First-principles data

Calculations on an In atom (bonded to 5 O and 1 H; to 6 O without the defect; 1.98 Å from the defect) at an O vacancy holding two H (charge 0; as two H on metals; the missing O was bonded to 2 In and 1 Zn; nearest metals In at 2.0 Å, In at 2.4 Å, Zn at 3.2 Å, Ga at 3.3 Å and Ga at 3.6 Å) in amorphous InGaZnO₄ (a-InGaZnO₄) with r2SCAN (remark: not checked against measurements; a learned potential made the glass; with the core hole its sign may differ) yield an In 1s BE shift (initial state only) vs. mean In BE of the defect-free film of 0.16 eV and a defect-induced initial-state shift in the In 1s binding energy of the same atom of 0.16 eV.